Relaxed structures from a DFT study of Zn on Ga's site at the threading mixed (a+c) dislocation in GaN (P63mc)

They can include metastable forms and reference structures, such as a clean host or a free molecule. Learned potentials proposed many of the starting structures, and made any amorphous part.

The defect in the dipole's cell (Ga335N336Zn, charge +1), relaxed in r2SCAN:
672
Lattice="19.2073 -19.3712 2.4399 18.9034 19.3712 -3.2153 0 0 10.3674" pbc="T T T"
N 16.953 11.997 -1.864
N 21.71 9.215 -1.77
N 20.169 11.985 -1.755
N 23.337 11.994 -1.791
N 15.477 14.848 -1.809
N 18.728 14.769 -1.659
N 21.922 14.762 -1.636
Ga 28.052 7.441 -1.492
Ga 13.677 10.168 -1.547
Ga 15.296 7.294 -1.376
Ga 26.453 10.158 -1.367
N 20.63 17.535 -1.435
N 17.453 17.573 -1.447
Ga 16.893 10.121 -1.271
Ga 15.339 12.951 -1.314
Ga 24.915 7.425 -1.189
Ga 23.299 10.158 -1.175
Ga 24.938 12.913 -1.184
Ga 26.625 4.722 -1.102
Ga 18.548 7.352 -1.135
Ga 21.758 7.389 -1.078
Ga 20.115 10.134 -1.145
Ga 18.574 12.9 -1.127
Ga 21.774 12.907 -1.088
Ga 17.157 15.701 -1.001
Ga 20.337 4.614 -0.904
Ga 23.513 4.648 -0.926
Ga 20.36 15.672 -0.939
Ga 28.592 2.09 -0.772
Ga 25.458 1.914 -0.678
Ga 19.085 18.453 -0.718
Ga 35.343 0.976 -0.643
Ga 32.214 1.272 -0.627
Ga 19.142 1.824 -0.616
Ga 22.301 1.867 -0.621
Ga 30.32 -0.504 -0.489
N 32.613 4.8 -0.453
Ga 21.06 -0.927 -0.289
Ga 24.219 -0.888 -0.312
Ga 27.361 -0.806 -0.326
N 7.081 4.642 -0.282
Ga 34.177 3.797 -0.151
Ga 12.854 0.539 -0.125
N 10.354 4.575 -0.11
N 8.862 7.398 -0.062
Ga 26.212 -3.632 0.03
Ga 9.881 0.841 0.031
Ga 3.568 0.919 0.046
Ga 6.731 0.912 0.038
N 31.306 -4.386 0.129
N 10.523 10.211 0.102
Ga 29.488 -3.549 0.248
N 12.119 7.326 0.224
Ga 16.797 -3.799 0.313
Ga 5.444 3.696 0.26
Ga 8.653 3.666 0.331
N 29.579 4.757 0.347
Ga 28.022 -6.376 0.363
N 13.718 4.407 0.413
N 27.993 7.457 0.446
N 13.721 10.183 0.425
Ga 7.21 6.471 0.452
Ga 11.925 3.578 0.56
Zn 31.285 3.894 0.599
Ga 10.427 6.416 0.642
N 15.328 7.285 0.597
N 26.41 10.178 0.578
Ga 31.273 -6.288 0.731
N 12.204 -4.768 0.723
N 16.916 10.125 0.694
N 15.374 12.971 0.653
Ga 15.398 -6.589 0.825
N 26.6 4.686 0.838
N 18.565 7.331 0.829
N 24.896 7.416 0.757
N 20.115 10.135 0.813
N 23.28 10.166 0.776
N 18.572 12.917 0.833
N 24.896 12.944 0.765
N 10.643 -7.437 0.883
N 17.128 4.505 0.934
Ga 29.623 6.577 0.892
N 21.761 7.374 0.877
Ga 12.081 9.208 0.87
N 21.75 12.928 0.866
N 33.478 -1.645 0.998
N 23.526 4.621 1.026
Ga 13.673 6.292 1.024
N 17.134 15.728 0.96
N 20.325 15.704 1.017
N 20.363 4.581 1.056
Ga 28.022 9.266 1.064
Ga 13.695 12.057 1.077
N 7.551 -7.391 1.238
Ga 13.85 -4.056 1.177
Ga 33.131 -3.527 1.249
N 28.626 1.997 1.175
Ga 15.276 9.177 1.194
N 19.042 18.493 1.235
Ga 12.276 -6.586 1.329
N 9.226 -4.667 1.268
N 35.356 1.031 1.317
N 32.222 1.365 1.317
N 19.169 1.779 1.343
N 22.333 1.833 1.336
N 25.491 1.873 1.281
Ga 26.507 6.532 1.33
Ga 24.879 9.249 1.348
N 30.292 -0.524 1.437
N 16.011 1.635 1.357
Ga 28.204 3.83 1.435
Ga 16.952 6.401 1.41
Ga 18.509 9.201 1.408
Ga 16.934 11.983 1.353
Ga 23.339 11.992 1.442
Ga 15.453 14.801 1.403
Ga 10.693 -9.242 1.499
N 6.16 -4.609 1.495
Ga 23.372 6.48 1.529
Ga 21.716 9.226 1.46
Ga 20.157 11.977 1.471
N 11.201 -1.988 1.567
N 24.245 -0.925 1.643
N 27.373 -0.855 1.625
Ga 15.607 3.509 1.594
Ga 20.19 6.452 1.556
Ga 18.704 14.745 1.563
Ga 21.902 14.746 1.593
N 8.058 -1.851 1.684
N 14.763 -1.37 1.705
N 17.905 -1.059 1.725
N 21.084 -0.966 1.668
Ga 35.145 -0.852 1.737
Ga 25.137 3.735 1.698
Ga 9.162 -6.507 1.78
Ga 10.83 -3.827 1.848
N 4.896 -1.833 1.757
N 12.833 0.567 1.804
Ga 18.811 3.652 1.752
Ga 21.997 3.699 1.779
N 34.118 3.876 1.794
Ga 17.43 17.535 1.778
Ga 20.601 17.512 1.793
N 23.034 -3.712 1.949
Ga 32.113 -0.567 1.879
N 19.875 -3.751 2.021
N 26.242 -3.673 1.992
N 3.595 0.942 2.001
N 6.757 0.938 1.992
N 9.897 0.88 1.984
Ga 27.142 1.031 2.003
Ga 30.336 1.477 2.017
N 23.072 -14.724 2.117
Ga 7.763 -3.71 2.134
Ga 17.672 0.829 2.109
Ga 20.806 0.909 2.086
Ga 23.965 0.95 2.057
Ga 33.855 2.02 2.108
N 19.907 -14.72 2.179
N 24.829 -11.967 2.249
N 21.624 -6.487 2.187
N 24.818 -6.458 2.173
N 29.509 -3.55 2.197
N 5.469 3.72 2.217
N 21.631 -11.979 2.262
N 23.27 -9.224 2.258
N 26.488 -9.194 2.321
N 28.059 -6.393 2.328
N 16.77 -3.884 2.251
Ga 4.628 -3.693 2.253
Ga 14.656 0.576 2.252
N 8.685 3.698 2.294
N 16.802 -14.655 2.359
N 18.475 -11.966 2.417
N 20.093 -9.246 2.352
N 18.473 -6.539 2.367
Ga 19.558 -1.885 2.442
Ga 22.717 -1.841 2.39
Ga 25.879 -1.793 2.388
Ga 29.048 -1.657 2.36
Ga 12.88 -1.401 2.406
Ga 9.702 -1.004 2.385
Ga 6.517 -0.931 2.449
N 7.233 6.489 2.413
Ga 19.611 -18.452 2.516
Ga 16.396 -2.036 2.532
Ga 3.346 -0.924 2.485
N 11.958 3.594 2.519
N 30.96 3.787 2.505
N 16.935 -9.255 2.607
N 10.464 6.431 2.609
Ga 21.479 -15.683 2.716
N 15.33 -11.931 2.729
N 31.341 -6.288 2.709
Ga 21.493 -4.624 2.69
Ga 24.668 -4.585 2.671
Ga 11.562 1.697 2.714
Ga 2.045 1.848 2.726
Ga 8.382 1.818 2.724
Ga 5.211 1.851 2.708
Ga 18.345 -15.675 2.822
Ga 23.223 -12.906 2.847
Ga 23.238 -7.372 2.843
N 15.337 -6.561 2.764
Ga 27.927 -4.493 2.801
Ga 32.617 4.704 2.795
N 29.533 6.548 2.834
N 12.116 9.2 2.843
Ga 20.062 -12.918 2.929
Ga 21.696 -10.153 2.932
Ga 24.875 -10.124 2.91
Ga 20.089 -7.411 2.946
Ga 26.443 -7.325 2.902
Ga 18.39 -4.686 2.855
Ga 7.097 4.615 2.94
Ga 28.084 -10.111 3.038
N 13.782 -9.24 3.001
N 13.724 -3.787 2.996
N 13.734 6.298 3.002
N 27.967 9.245 3.006
Ga 18.551 -10.163 3.106
Ga 29.678 -7.27 3.144
Ga 10.357 4.533 3.102
N 13.716 12.07 3.05
Ga 16.934 -12.882 3.153
N 12.198 -11.899 3.192
Ga 16.968 -7.442 3.227
N 33.116 -3.527 3.204
Ga 8.849 7.382 3.155
N 15.306 9.174 3.166
N 12.212 -6.527 3.27
Ga 15.32 -4.725 3.322
N 26.445 6.488 3.276
N 24.85 9.233 3.294
Ga 10.488 10.197 3.314
N 16.953 11.997 3.32
Ga 15.41 -10.147 3.431
N 10.635 -9.208 3.44
Ga 31.367 -4.426 3.366
N 28.076 3.741 3.374
N 16.977 6.38 3.376
Ga 12.079 7.301 3.434
N 18.523 9.196 3.37
N 21.709 9.215 3.413
N 20.169 11.985 3.428
N 23.337 11.995 3.393
N 15.478 14.846 3.374
N 15.539 3.519 3.531
Ga 29.653 4.774 3.548
N 20.178 6.427 3.513
N 23.336 6.448 3.48
N 18.728 14.769 3.525
N 21.922 14.762 3.547
Ga 13.822 -12.83 3.556
N 25.063 3.679 3.646
Ga 13.762 4.423 3.65
Ga 13.677 10.167 3.636
Ga 13.839 -7.449 3.662
N 9.105 -6.464 3.723
N 35.106 -0.814 3.688
N 18.767 3.62 3.71
N 21.944 3.654 3.733
Ga 28.036 7.458 3.692
N 20.63 17.535 3.749
N 17.453 17.571 3.737
N 10.738 -3.741 3.787
N 32.079 -0.559 3.815
Ga 15.296 7.294 3.807
Ga 26.448 10.164 3.817
Ga 12.265 -10.115 3.861
Ga 16.893 10.121 3.912
Ga 15.339 12.95 3.869
Ga 12.353 -4.732 3.968
N 20.753 0.86 4.039
N 23.907 0.895 4.013
N 27.089 0.975 3.965
N 30.297 1.389 3.965
Ga 18.546 7.352 4.049
Ga 24.908 7.427 3.993
Ga 20.114 10.134 4.039
Ga 23.297 10.159 4.009
Ga 24.936 12.915 4
Ga 10.707 -7.42 4.126
N 7.701 -3.661 4.08
N 17.622 0.788 4.058
N 33.844 2.092 4.055
Ga 17.084 4.557 4.147
Ga 26.603 4.72 4.082
Ga 21.755 7.39 4.106
Ga 18.574 12.899 4.057
Ga 21.774 12.907 4.096
N 4.58 -3.654 4.204
Ga 33.463 -1.723 4.216
N 14.618 0.548 4.185
Ga 17.157 15.7 4.183
Ga 20.36 15.672 4.245
N 22.668 -1.892 4.345
N 25.835 -1.846 4.344
N 28.979 -1.746 4.318
N 12.827 -1.33 4.343
N 9.648 -0.954 4.346
Ga 20.333 4.614 4.28
Ga 23.503 4.649 4.259
N 19.506 -1.939 4.397
N 3.297 -0.883 4.439
N 6.463 -0.885 4.406
Ga 28.586 2.101 4.41
N 19.63 -18.42 4.472
Ga 7.576 -7.39 4.477
Ga 9.252 -4.693 4.51
N 16.392 -2.114 4.483
Ga 35.341 0.976 4.543
Ga 25.455 1.913 4.505
Ga 19.085 18.452 4.465
N 21.444 -4.663 4.642
N 24.643 -4.617 4.631
Ga 32.217 1.263 4.567
Ga 15.989 1.713 4.579
Ga 19.142 1.824 4.567
Ga 22.3 1.866 4.562
N 21.492 -15.66 4.67
Ga 6.15 -4.625 4.731
Ga 30.318 -0.496 4.699
N 11.501 1.781 4.673
N 1.998 1.888 4.679
N 5.169 1.891 4.662
N 8.346 1.865 4.681
N 18.335 -15.64 4.773
N 23.232 -12.89 4.801
N 23.22 -7.386 4.798
N 18.314 -4.741 4.8
N 27.921 -4.54 4.772
Ga 11.15 -2.071 4.798
N 32.543 4.767 4.751
N 20.053 -12.901 4.879
N 21.682 -10.15 4.883
N 24.881 -10.12 4.868
N 20.045 -7.429 4.893
N 26.449 -7.339 4.866
Ga 8.024 -1.884 4.91
Ga 14.74 -1.282 4.943
Ga 17.887 -0.996 4.947
Ga 21.06 -0.927 4.895
Ga 24.218 -0.889 4.872
Ga 27.359 -0.807 4.858
N 7.08 4.642 4.902
N 28.109 -10.111 5.004
Ga 4.865 -1.855 4.986
Ga 34.163 3.791 5.022
N 16.903 -12.859 5.096
N 18.515 -10.16 5.051
N 29.715 -7.285 5.117
Ga 12.853 0.539 5.058
N 10.354 4.576 5.074
N 8.862 7.398 5.122
Ga 18.095 -17.503 5.231
N 16.899 -7.47 5.169
Ga 23.01 -3.679 5.176
Ga 26.212 -3.632 5.214
Ga 9.88 0.841 5.215
Ga 3.567 0.919 5.23
Ga 6.73 0.912 5.221
Ga 23.103 -14.75 5.347
N 15.202 -4.809 5.261
N 31.306 -4.387 5.312
Ga 19.863 -3.712 5.253
N 10.523 10.212 5.286
Ga 19.948 -14.755 5.414
N 15.353 -10.159 5.373
Ga 21.623 -6.463 5.42
Ga 24.8 -6.432 5.4
Ga 29.489 -3.549 5.432
Ga 5.443 3.697 5.443
N 12.119 7.326 5.408
N 13.745 -12.833 5.505
Ga 21.658 -11.991 5.495
Ga 24.837 -11.976 5.475
Ga 23.275 -9.215 5.488
Ga 26.474 -9.19 5.543
Ga 28.022 -6.376 5.546
Ga 16.797 -3.799 5.497
Ga 8.652 3.666 5.515
N 29.547 4.805 5.475
Ga 16.844 -14.703 5.603
Ga 20.118 -9.24 5.588
N 13.763 -7.476 5.603
Ga 18.496 -6.512 5.608
N 13.718 4.408 5.596
Ga 7.209 6.471 5.636
N 27.982 7.47 5.634
N 13.721 10.183 5.609
Ga 18.521 -11.988 5.655
Ga 11.925 3.578 5.744
N 12.198 -10.131 5.801
Ga 16.982 -9.27 5.848
Ga 10.427 6.416 5.826
N 15.328 7.285 5.781
N 26.406 10.183 5.762
N 15.374 12.971 5.837
Ga 31.273 -6.288 5.915
N 12.204 -4.767 5.907
Ga 31.192 4.077 5.881
N 24.891 7.419 5.939
N 16.916 10.124 5.878
N 24.895 12.946 5.949
Ga 15.392 -11.975 5.966
Ga 15.398 -6.588 6.009
N 26.596 4.691 6.026
N 18.565 7.331 6.012
N 20.114 10.135 5.996
N 23.278 10.167 5.959
N 18.572 12.917 6.017
N 21.75 12.928 6.049
N 10.642 -7.433 6.066
N 17.128 4.505 6.118
Ga 29.609 6.61 6.088
N 21.76 7.375 6.06
Ga 12.081 9.208 6.054
N 17.134 15.727 6.144
Ga 13.842 -9.27 6.243
N 33.479 -1.651 6.179
N 20.363 4.581 6.24
N 23.524 4.623 6.21
Ga 13.673 6.292 6.207
N 20.325 15.703 6.201
Ga 28.018 9.277 6.252
Ga 13.695 12.057 6.26
Ga 12.264 -11.924 6.434
N 7.549 -7.387 6.421
Ga 13.851 -4.054 6.36
Ga 33.132 -3.531 6.433
N 28.645 2.027 6.365
Ga 15.276 9.177 6.377
N 19.044 18.492 6.419
Ga 12.276 -6.584 6.513
N 9.226 -4.665 6.451
N 35.36 1.028 6.5
N 32.241 1.34 6.501
N 16.011 1.635 6.541
N 19.17 1.779 6.526
N 22.335 1.834 6.52
N 25.496 1.876 6.463
Ga 26.499 6.539 6.516
Ga 24.877 9.251 6.532
Ga 16.934 11.983 6.537
N 30.292 -0.515 6.622
Ga 28.202 3.858 6.626
Ga 16.952 6.401 6.594
Ga 18.509 9.201 6.592
Ga 21.715 9.226 6.644
Ga 23.338 11.992 6.627
Ga 15.454 14.8 6.587
Ga 10.689 -9.237 6.682
N 6.159 -4.608 6.679
Ga 20.189 6.452 6.74
Ga 23.369 6.482 6.714
Ga 20.156 11.977 6.654
Ga 18.704 14.745 6.747
N 11.201 -1.987 6.751
N 24.247 -0.924 6.827
N 27.376 -0.848 6.808
Ga 15.607 3.509 6.778
Ga 21.902 14.746 6.777
N 8.058 -1.851 6.867
N 4.896 -1.833 6.941
N 14.763 -1.37 6.889
N 17.905 -1.059 6.909
N 21.085 -0.966 6.852
Ga 35.144 -0.854 6.919
Ga 18.811 3.652 6.936
Ga 25.134 3.736 6.882
Ga 9.161 -6.505 6.963
Ga 10.829 -3.826 7.032
N 12.833 0.567 6.988
Ga 21.996 3.699 6.963
N 34.147 3.87 6.954
Ga 17.432 17.534 6.961
Ga 20.602 17.512 6.976
N 23.035 -3.711 7.133
Ga 32.113 -0.576 7.064
N 18.047 -17.456 7.184
N 19.875 -3.751 7.204
N 26.243 -3.669 7.176
N 3.595 0.942 7.185
N 6.758 0.939 7.176
N 9.897 0.88 7.167
Ga 23.969 0.951 7.241
Ga 27.154 1.039 7.181
Ga 30.372 1.508 7.22
N 23.07 -14.724 7.301
Ga 7.763 -3.709 7.317
Ga 17.673 0.829 7.293
Ga 20.807 0.91 7.269
Ga 33.859 2.02 7.292
N 19.9 -14.72 7.363
N 21.63 -11.979 7.446
N 24.828 -11.967 7.433
N 23.27 -9.224 7.442
N 21.623 -6.487 7.371
N 24.818 -6.457 7.357
N 16.77 -3.884 7.435
Ga 4.628 -3.692 7.436
N 29.51 -3.547 7.38
Ga 14.656 0.576 7.435
N 5.47 3.72 7.401
N 16.782 -14.653 7.544
N 20.092 -9.247 7.535
N 26.488 -9.194 7.505
N 28.059 -6.392 7.512
Ga 29.05 -1.653 7.543
N 8.686 3.698 7.478
N 18.472 -11.967 7.6
N 18.473 -6.54 7.551
Ga 19.558 -1.886 7.626
Ga 22.718 -1.841 7.574
Ga 25.881 -1.788 7.571
Ga 12.88 -1.4 7.59
Ga 9.702 -1.004 7.569
Ga 6.517 -0.931 7.633
N 7.233 6.489 7.596
Ga 19.609 -18.451 7.7
Ga 16.396 -2.036 7.716
Ga 3.346 -0.924 7.668
N 11.959 3.594 7.703
N 31.082 3.74 7.695
N 16.933 -9.258 7.79
N 10.464 6.431 7.793
Ga 21.475 -15.683 7.899
N 15.327 -11.939 7.909
N 15.338 -6.561 7.948
N 31.341 -6.288 7.893
Ga 21.493 -4.624 7.874
Ga 24.669 -4.583 7.855
Ga 11.562 1.697 7.898
Ga 2.046 1.848 7.909
Ga 8.383 1.818 7.908
Ga 5.211 1.851 7.891
Ga 18.335 -15.673 8.005
Ga 23.222 -12.906 8.031
Ga 23.238 -7.371 8.027
Ga 18.39 -4.686 8.039
Ga 27.928 -4.491 7.985
Ga 32.699 4.692 8.018
N 29.555 6.515 8.03
N 12.116 9.2 8.027
Ga 20.06 -12.918 8.113
Ga 21.696 -10.153 8.115
Ga 24.875 -10.124 8.093
Ga 20.089 -7.412 8.129
Ga 26.443 -7.324 8.086
Ga 7.098 4.616 8.123
Ga 28.084 -10.11 8.222
N 13.782 -9.24 8.184
N 13.725 -3.787 8.181
N 13.735 6.298 8.186
N 27.973 9.235 8.192
N 13.716 12.071 8.234
Ga 16.935 -12.883 8.34
Ga 18.551 -10.163 8.29
Ga 29.678 -7.269 8.327
Ga 10.357 4.533 8.286
Ga 8.849 7.382 8.338
N 15.306 9.174 8.349
N 12.192 -11.893 8.375
Ga 16.968 -7.444 8.41
N 33.118 -3.528 8.388
N 12.213 -6.527 8.453
Ga 15.321 -4.726 8.506
N 26.451 6.488 8.458
N 24.852 9.231 8.478
Ga 10.488 10.197 8.498
Ga 15.41 -10.148 8.615
N 10.634 -9.206 8.623
Ga 31.369 -4.425 8.551
N 28.131 3.764 8.578
N 16.978 6.38 8.56
Ga 12.079 7.301 8.618
N 18.523 9.196 8.554
Ga 13.823 -12.806 8.742
N 15.541 3.519 8.716
Ga 29.763 4.726 8.745
N 20.18 6.427 8.697
N 23.34 6.448 8.665
Ga 13.84 -7.449 8.846
N 25.08 3.681 8.829
Ga 13.763 4.423 8.834
N 9.104 -6.462 8.907
N 35.109 -0.816 8.871
N 18.769 3.621 8.894
N 21.95 3.656 8.917
Ga 12.264 -10.108 9.046
N 10.738 -3.741 8.971
N 32.083 -0.562 9.001
N 27.089 0.979 9.141
Ga 12.353 -4.732 9.152
N 17.622 0.788 9.242
N 20.754 0.86 9.223
N 23.908 0.898 9.196
N 30.291 1.364 9.157
N 33.852 2.092 9.24
Ga 10.707 -7.418 9.31
N 7.701 -3.66 9.264
Ga 17.086 4.557 9.331
N 4.58 -3.654 9.388
Ga 33.467 -1.723 9.4
N 14.618 0.548 9.369
N 22.668 -1.891 9.528
N 25.836 -1.844 9.527
N 28.977 -1.752 9.502
N 12.827 -1.33 9.526
N 9.648 -0.953 9.53
N 19.507 -1.939 9.58
N 3.297 -0.883 9.623
N 6.463 -0.885 9.589
N 19.633 -18.421 9.655
Ga 7.574 -7.387 9.662
Ga 9.252 -4.692 9.694
N 16.392 -2.114 9.667
N 21.445 -4.663 9.826
N 24.644 -4.616 9.815
Ga 15.989 1.713 9.763
N 5.17 1.891 9.846
N 21.496 -15.66 9.852
Ga 6.15 -4.624 9.915
N 11.502 1.781 9.857
N 2 1.888 9.863
N 8.346 1.865 9.865
N 18.346 -15.642 9.953
N 23.233 -12.89 9.985
N 23.22 -7.385 9.981
N 26.449 -7.339 10.05
N 18.314 -4.74 9.984
N 27.921 -4.541 9.956
Ga 11.15 -2.071 9.981
N 20.055 -12.9 10.062
N 21.683 -10.149 10.066
N 24.882 -10.12 10.051
N 20.045 -7.429 10.077
Ga 8.024 -1.884 10.094
Ga 14.741 -1.282 10.127
Ga 17.887 -0.996 10.131
N 18.517 -10.159 10.234
N 28.11 -10.111 10.187
Ga 4.865 -1.855 10.169
N 16.909 -12.858 10.281
N 29.715 -7.285 10.301
Ga 18.098 -17.504 10.414
N 16.9 -7.469 10.353
N 15.202 -4.81 10.444
Ga 19.864 -3.712 10.437
Ga 23.01 -3.678 10.36
Ga 23.106 -14.75 10.53
Ga 19.955 -14.754 10.597
N 15.356 -10.157 10.556
Ga 21.624 -6.463 10.603
Ga 24.8 -6.431 10.583
N 13.76 -12.837 10.675
Ga 21.66 -11.99 10.679
Ga 24.838 -11.976 10.659
Ga 23.275 -9.215 10.671
Ga 26.474 -9.19 10.726
Ga 16.861 -14.705 10.784
Ga 18.525 -11.986 10.84
Ga 20.119 -9.239 10.772
N 13.764 -7.478 10.787
Ga 18.496 -6.512 10.791
N 12.201 -10.138 10.986
Ga 16.984 -9.268 11.033
Ga 15.398 -11.972 11.155
Ga 13.844 -9.272 11.428
Ga 12.281 -11.934 11.62
N 18.051 -17.457 12.367
